{"compound": "bare Ir(111)", "system": "ordered monolayer of the phosphonic acid C12H11O3P (R-PO(OH)2 → RPO3H* + ½ H2, R = biphenyl-4-yl), 5.24 molecules per nm², 2 per cell", "method": "r²SCAN+rVV10 on rev-vdW-DF2 geometries", "remark": "not checked against measurements", "work function of the uncoated surface [eV]": 5.63}
{"compound": "amorphous Ga-Zn mixed oxide with a molar Ga-to-Zn ratio of 1:5", "system": "Zn atom (bonded to 4 O; 3.73 Å from the defect) at interstitial H (charge -1; as a hydroxyl; nearest metals Ga at 2.4 Å, Zn at 2.6 Å, Zn at 2.7 Å, Zn at 2.8 Å and Zn at 2.8 Å)", "method": "HSE06 on r²SCAN geometries", "remark": "such values missed their lab check; a learned potential made the glass; metals trap two of the electrons, and in HSE06 such forms are almost never as stable as charge +1; includes a lasting rearrangement of the glass", "quadrupole coupling C_Q of ⁶⁷Zn [MHz]": -16.0}